DFT results

cubic MnCo2Sn (Fm-3m, #225), Na(Sn) center, site fraction 1/8
functional: PBEsol+DMFT
largest long-lived d-shell local moment in the paramagnetic state: 3.555 Bohr magnetons
largest unscreened (instantaneous) d-shell local moment: 3.706 Bohr magnetons

trigonal TlMnAsI6 (P312, #149), (11-20)-oriented surface, 11.0-Å-thick slab
functional: PBEsol+DMFT
largest long-lived d-shell local moment in the paramagnetic state: 4.841 Bohr magnetons
largest unscreened (instantaneous) d-shell local moment: 4.857 Bohr magnetons